Q: What does RPBE at r2SCAN's lattice give for P on Si's site next to Sc on Si's site in 4H-SiC [P63mc] (4H polytype, charge 0, C1 symmetry)?
A: The mean distance from P to 2 C neighbours (for the defect's P) is 1.781 Å.